First-principles data

We ran PBE on scandium aluminate (space group R3c, rhombohedral) and found that its reciprocal of the direction-averaged inverse hole effective mass is 1.090 m0.